Computed values

formula  space group  system  theory  remark  result
a-SiO2 slab with a surface OH concentration of 4.1 per nm²  -  reaction O-H* + O-Y(MeCp)2* → (O)2Y(MeCp)* + MeCpH (later ligand exchange; following O-H* + Y(MeCp)3 → O-Y(MeCp)2* + MeCpH; the grafted Y is bonded to one O and one OH of the surface), 1.45 nm² cell  r²SCAN+rVV10  one patch of a glass that a learned potential made  highest occupied orbital energy E_HOMO of the reacted slab (vacuum level at zero, any gaseous product desorbed) -6.19 eV; slab ε_LUMO referenced to the vacuum level (after the step, any evolved gas removed) -2.25 eV; Δμ_⊥ per cell after the step vs. the surface before it (positive outward, any gas product removed) 0.51 e Å
beta-Si3N4  P63/m  Mg on Si's site next to Ti on Si's site, in its lowest form at each charge  DD-r²SCAN  the supercell may bias an open shell's anisotropy; not checked against measurements  min eig(P_ij), elastic dipole tensor, q = -1, E_F − E_VBM = 0 (positive for expansion) 23.5 eV; middle of the three eigenvalues of the elastic dipole P, charge state q = -1, Fermi level pinned at the VBM, P > 0 for expansion 26.9 eV; largest elastic dipole eigenvalue at charge -1, Fermi energy at the valence-band maximum (positive if the lattice expands) 33.7 eV